{"compound": "Ce2TiReN6 (cerium titanium rhenium nitride)", "space_group": "P2_1/c", "method": "r2SCAN", "ΔEf [eV per atom]": -1.24}
{"compound": "Ti-Nb-Bi compound Ti5NbBi2", "space_group": "I4/mmm", "method": "r2SCAN", "ΔEf [eV per atom]": -0.15}
{"compound": "La-Au-Zn compound LaAu8Zn4", "space_group": "I4/mmm", "method": "r2SCAN", "ΔEf [eV per atom]": -0.40}
{"compound": "FeCoIrZn", "space_group": "F-43m", "method": "r2SCAN", "ΔEf [eV per atom]": -0.18}
{"compound": "Rb3NpCl7 (rubidium neptunium chloride)", "space_group": "Cm", "method": "r2SCAN+rVV10", "ΔEf [eV per atom]": -2.27}
{"compound": "C15H11NO3S", "space_group": "P-1", "method": "r2SCAN+rVV10", "ΔEf [eV per atom]": -0.15}
{"compound": "Sn2As2Se5", "space_group": "P-3m1", "method": "r2SCAN+rVV10", "ΔEf [eV per atom]": -0.22}
{"compound": "BiCu2O2(AsO4)", "space_group": "Pnma", "method": "r2SCAN", "ΔEf [eV per atom]": -1.15}
{"compound": "Y2SiCl2", "space_group": "R-3m", "method": "r2SCAN+rVV10", "ΔEf [eV per atom]": -1.86}
{"compound": "NiInO3 (nickel indium oxide)", "space_group": "Pnma", "method": "r2SCAN+U", "ΔEf [eV per atom]": -1.40}
{"compound": "VWCrRh9", "space_group": "R3m", "method": "r2SCAN", "ΔEf [eV per atom]": -0.27}
{"compound": "LiAlVF6", "space_group": "P-31c", "method": "r2SCAN+U", "ΔEf [eV per atom]": -3.40}